* cubic Co$_{24}$Pt$_{5}$ (I-43m, cubic), Fe$_\text{i}$ center: DFT-r2SCAN (remark: with one Co atom pushed out of its site) relaxation volume Ω$_{rel}$ of an interstitial iron atom 17.5 Å^3
* monoclinic Lu$_{2}$Ge$_{2}$O$_{7}$ (C2/m, monoclinic), Fe$_\text{i}$ center: DFT-r2SCAN relaxation volume Ω$_{rel}$ of an interstitial iron atom 9.1 Å^3, net spin moment change of the simulation cell after inserting one iron atom 4 μ_B